Computed values

Calculations on L12 TaRh3 (under uniaxial strain of -2.4% in the [001] direction) with PBEsol (remark: without LO-TO splitting) yield a top optical phonon of 238 cm-1.

Calculations on Sc2ZnSiO6 (R3, No. 146) with rigid-ion Morse (force field) (remark: without LO-TO splitting) yield a top optical phonon of 823 cm-1.

Calculations on Cd4HgSe5 (R3m) (at 4 GPa) with PBEsol (remark: without LO-TO splitting) yield a top optical phonon of 212 cm-1.

Calculations on intermetallic Ni2PtAl3 (Cmmm, No. 65) (keeping the Ni2CuAl3 lattice) with HSE06 (remark: without LO-TO splitting) yield a top optical phonon of 375 cm-1.